Q: What does r²SCAN give for monoclinic HgZn$_{4}$STe$_{4}$ [Cm]?
A: The unit cell dimension a is 7.419 angstrom, the b-axis length is 4.293 angstrom, the c-axis length is 17.75 angstrom, the mass per unit volume is 5.959 g/cm3, the mean NN distance is 2.576 angstrom and the mean separation ⟨d⟩ between mercury and its 4 closest neighbors is 2.776 angstrom.

Q: What does PET-OMat-S (machine-learned potential) give for a strontium dopant on a potassium site (Sr$_{K}$) in cubic RbKHgTe [F-43m] (1/8 substitution)?
A: The substitutional energy is -0.5 eV.